## hydroxylated α-Al2O3(0001), with 15.3 bridging OH per nm², band of the antisymmetric Mo-F stretch of F bonded to Mo (mixed with the bend of OH bonded to two Al; the higher in wavenumber of 2 such; 2 modes per cell) at the reacting site after the step O-H* + MoF6 → O-MoF5* + HF, 1.4 nm² cell
rev-vdW-DF2 results
remark: the product may have lower forms
average length of the stretching bonds: 1.891 angstrom

## wurtzite CdS (P63mc), Au on Cd's site
DFT-HSE06 results
distance between Au and its nearest neighbor S in the +2 charge state: 2.31 angstrom
Au displacement from the ideal lattice site, charge state +2: 1.15 angstrom
distance between Au and its nearest neighbor S in the 0 charge state: 2.36 angstrom
Au displacement from the ideal lattice site, charge state 0: 0.47 angstrom
distance between Au and its nearest neighbor S in the -1 charge state: 2.33 angstrom
Au displacement from the ideal lattice site, charge state -1: 1.02 angstrom